1. ClO4Sb3 in P2/c: r2SCAN+rVV10 density 5.42 g/cm³, energy above competing phases 0 meV/atom, cohesive energy 4.06 eV/atom
2. osarsite (OsAsS) in P21/c: r2SCAN+rVV10 calculated band gap 1.3 eV [expt.: optical gap = 1.3 eV (298 K, approximate value, diffuse reflectance)]